With r2SCAN+rVV10//rev-vdW-DF2, we obtain for the reaction Cu(acac)2* → Cu(acac)* + acac* on Al-terminated θ-CuAl2(001) (acac: acetylacetonate) (remark: this method puts whole depositions too far uphill; a bond is so stretched that an adsorbate may be little more than its pieces; the surface itself rearranges) a ΔE<sub>rxn</sub> (species adsorbed separately) of -1.64 eV.

Calculations on one excess H2O in molecular or dissociated (2 OH) form in a-InGaZnO (In/Ga/Zn = 5/1/6) (at a site beside a void where it rests at charge 0 as two hydroxyls, with O bonded to Zn at 2.09 Å, In at 2.27 Å, In at 2.30 Å, and O bonded to Zn at 1.96 Å, Zn at 2.05 Å, Zn at 2.23 Å) with DD-PBE0 (remark: a learned potential made the glass; not checked against measurements, and a related check on crystals missed; one site in one model; includes a lasting rearrangement of the glass) yield an energy of two hydroxyls relative to the intact molecule of -0.22 eV.

Calculations on CHNH* → CNH* + H* on the Si-terminated CoSi<sub>2</sub>(111) surface with rev-vdW-DF2 (remark: this method missed its lab check; the barrier may be too low, as DFT didn't follow the whole path) yield an intrinsic activation energy of the surface step, from the adsorbed reactant of 1.27 eV.

With rev-vdW-DF2//r2SCAN+rVV10, we obtain for the reaction Al(CH3)2* + F* + CH4(g) → Al(CH3)3* + HF(g) at a top Al atom (originally bonded to 5 F) on amorphous-phase AlF<sub>3</sub> (1.39 nm² cell) (remark: not checked against measurements; a state may be metastable; one site of one small amorphous model) a reaction energy of the ligand's uptake of 2.87 eV.

With r²SCAN, we obtain for an O atom (bonded to 2 Ga and 2 Zn at 1.87 to 2.25 Å) in amorphous In-Ga-Zn oxide (In:Ga:Zn = 1:1:4) (defect-free, quenched sample 2) (remark: such values missed their lab check; a learned potential made the glass) a ¹⁷O NMR quadrupolar coupling parameter C_Q of 3.96 MHz and an electric field gradient asymmetry parameter of 0.15.

Calculations on a single Cu adatom on Cu(111) with a quarter monolayer of O with r2SCAN+rVV10 (remark: the added element's arrangement is assumed) yield a shortest adatom–O bond length at the global-minimum site of 1.85 angstrom, a vertical distance above the outermost atom of the clean surface, at the minimum-energy site of 0.65 angstrom, a Bader charge at the lowest-energy site of 0.69 e and a Hirshfeld spin moment (absolute value) of the adsorbed atom at its global-minimum adsorption site of 0.00 μB.

With ωB97M-V//ωB97X-D3(BJ), we obtain for the gas-phase dissociative ionization e⁻ + MoCl3(NEt2) → MoCl2(NEt2)⁺ (rearranged) + Cl + 2 e⁻ (remark: not checked against measurements) a thermodynamic energy threshold E<sub>thr</sub> at 0 K of 11.00 eV.

Calculations on CsCl-type TlLa (r2SCAN structure) with HSE yield an areal ballistic conductance for transport normal to the (001) plane of 0.275 ×10¹⁵ S/m², an areal ballistic conductance for transport normal to the (110) plane of 0.284 ×10¹⁵ S/m² and an areal ballistic conductance for transport normal to the (111) plane of 0.277 ×10¹⁵ S/m².